DFT results

Compound & Space group & Case & Theory & Remark & Lowest principal value of the migration dipole tensor, P_saddle − ⟨P_ground⟩ with the ground state averaged over its orientations (positive when it dilates the lattice) [eV] & Middle eigenvalue of ΔP = P_saddle − ⟨P_ground state⟩, with ⟨ ⟩ the average over orientations (positive for lattice expansion) [eV] & Highest principal value of the activation elastic dipole tensor (saddle point minus orientation-averaged ground state, positive for expansion) [eV] \\
\hline
hafnon (HfSiO4) & - & interstitial silver (Ag_i) diffusion, path: the lowest for long-range travel along one line, charge 0 & DFT-PBEsol & a rival form or path lies close; the supercell may bias an open shell's anisotropy; not checked against measurements & -3.7 & 0.3 & 2.0 \\
cubic CaF2 & - & interstitial tantalum (Ta_i) diffusion, path: the lowest for long-range travel, charge +2 & DFT (r2SCAN) & the supercell may bias an open shell's anisotropy; not checked against measurements & 1.4 & 7.1 & 12.1 \\
Si2N2O & #36 & interstitial iron (Fe_i) diffusion, path: the lowest for long-range travel along one line, charge +2 & hybrid DFT (HSE06) & the supercell may bias an open shell's anisotropy; not checked against measurements & 2.8 & 7.1 & 13.6 \\
BN & #216 & interstitial gallium (Ga_i) diffusion, path: the lowest for long-range travel, charge +1 & DFT (r2SCAN) & a rival form or path lies close; not checked against measurements & -29.3 & -5.3 & 36.1 \\
hcp Co & P63/mmc & In migration by the vacancy mechanism, path: the lowest for long-range travel, on Co's site, paired with a vacancy of Co & DFT-PBEsol & a rival form or path lies close; the same calculation in RPBE missed its lab check & -2.7 & 4.0 & 6.6 \\
zinc-blende CdTe & #216 & interstitial fluorine (F_i) diffusion, path: the lowest for long-range travel, charge -1 & DFT (r2SCAN) & not checked against measurements & -3.0 & -2.1 & 2.6 \\
wurtzite BeO & - & interstitial chromium (Cr_i) diffusion, path: the lowest for long-range travel within one plane, charge +3 & DFT-PBEsol & a rival form or path lies close; the supercell may bias an open shell's anisotropy; not checked against measurements & -7.7 & 0.6 & 4.9 \\
cubic InP & #216 & vacancy-mediated scandium diffusion on the indium sublattice, path: the lowest for long-range travel, charge -3 & DFT (r2SCAN) & a rival form or path lies close; this method missed its lab check & -4.3 & 0.3 & 3.8 \\
zinc-blende BAs & - & vacancy-mediated silicon diffusion on the boron sublattice, path: the lowest for long-range travel, charge -2 & hybrid DFT (HSE06) & not checked against measurements & -4.9 & 0.8 & 9.7 \\
theta-Al2O3 & - & interstitial carbon (C_i) diffusion, path: the lowest for long-range travel along one line, charge -2 & DFT (r2SCAN) & not checked against measurements & -12.5 & -2.0 & 3.0 \\
rhombohedral LaAlO3 & #167 & interstitial germanium (Ge_i) diffusion, path: the lowest for long-range travel, charge 0 & DFT-PBEsol & rough, as the host's stress is far from linear; depends on the cell's size; a rival form or path lies close; not checked against measurements & 4.9 & 10.7 & 32.0 \\
rutile SnO2 & - & vacancy-mediated niobium diffusion on the tin sublattice, path: the lowest for long-range travel along one line, charge -3 & hybrid DFT (HSE06) & not checked against measurements & -9.8 & -2.6 & 19.5 \\
quartz-type GeO2 & - & interstitial calcium (Ca_i) diffusion, path: the lowest for long-range travel along one line, charge +2 & DFT (r2SCAN) & not checked against measurements & -4.7 & -0.5 & 5.6 \\
monoclinic ZrO2 & P21/c & Ag migration by the interstitial mechanism, path: the lowest for long-range travel, charge +2 & hybrid DFT (HSE06) & a rival form or path lies close; the supercell may bias an open shell's anisotropy; not checked against measurements & 9.9 & 11.6 & 21.7 \\
zinc-blende AlAs & #216 & interstitial indium (In_i) diffusion, path: the lowest for long-range travel, charge +1 & DFT (r2SCAN) & a rival form or path lies close; not checked against measurements & -4.1 & -2.6 & 5.2 \\
wurtzite ZnO & - & interstitial gold (Au_i) diffusion, path: the lowest for long-range travel, charge +1 & DFT-PBEsol & a rival form or path lies close; not checked against measurements & -1.9 & 0.0 & 1.8 \\